TaTbO4 (C2/c, #15) was studied in r²SCAN shifted to the HSE06 gap (remark: 4f levels left out), where its lowest photon energy with direct absorption coefficient α_dir ≥ 1 μm⁻¹ equals 6.01 eV, its theoretical offset of the absorption onset above the band gap equals 0.28 eV, its lowest photon energy with direct absorption coefficient α_dir ≥ 10 μm⁻¹ equals 6.28 eV, its direct absorption coefficient at 589 nm equals 0.00 per μm and its ideal solar cell efficiency η (thickness L = 0.5 μm, direct absorption) equals 0.0 %.
Within r²SCAN+rVV10, Cs4CuAgAs2 (C2/m) is found to have a mean Cs Bader volume of 37.2 Å³, a mean Cu Bader volume of 23.8 Å³, a mean Ag Bader volume of 29.2 Å³ and a mean As Bader volume of 37.6 Å³.